First-principles data

DFT (PBEsol) gives WNbO4 [Cmmm, No. 65] ((001) biaxial strain, ε = +4.5%) (remark: without LO-TO splitting) a highest Γ-point phonon frequency of 579 cm^-1.

DFT (PBEsol) gives CdCN2 [R-3m, No. 166] (remark: without LO-TO splitting) a highest Γ-point phonon frequency of 2042 cm^-1.

MACE-MPA-0 (machine-learned potential) gives Pd4Ni4Ge3Si5 [Pm] (remark: without LO-TO splitting) a highest Γ-point phonon frequency of 353 cm^-1.

DFT (PBEsol) predicts that PdAu [R-3m] (+2.4% biaxial strain in the (0001) plane) (remark: without LO-TO splitting) has a highest Γ-point phonon frequency of 204 cm^-1.

DFT (PBEsol) gives ordered TaAs0.5P0.5 [P-6m2, No. 187] (remark: without LO-TO splitting) a highest Γ-point phonon frequency of 381 cm^-1.

DFT (PBEsol) predicts that NaHS [P21/m, No. 11] (remark: without LO-TO splitting) has a highest Γ-point phonon frequency of 2500 cm^-1.

MACE-MPA-0 (machine-learned potential) predicts that ZnLu2O4 [I4/mmm, No. 139] (remark: without LO-TO splitting) has a highest Γ-point phonon frequency of 768 cm^-1.

WC gives alpha-LiAlO2 ((0001) biaxial strain, ε = -0.5%) (remark: without LO-TO splitting) a highest Γ-point phonon frequency of 730 cm^-1.

PET-OMat-S (machine-learned potential) gives La3YAl4O12 [Im-3m] (at 12 GPa) (remark: without LO-TO splitting) a highest Γ-point phonon frequency of 797 cm^-1.

GFN1-xTB (tight binding) predicts that Bi7AsSe4 [P3m1, No. 156] (remark: without LO-TO splitting) has a highest Γ-point phonon frequency of 184 cm^-1.

Stillinger-Weber (force field) predicts that a nanosheet of MoS2 (remark: without LO-TO splitting) has a highest Γ-point phonon frequency of 506 cm^-1.

MACE-MPA-0 (machine-learned potential) predicts that TaZrSi2 [R-3m] (-1% biaxial strain in the (0001) plane) (remark: without LO-TO splitting) has a highest Γ-point phonon frequency of 353 cm^-1.